Computed values

We ran PBEsol on Ba3SrC8 [C2] and found that its formation energy per atom is 0.12 eV per atom.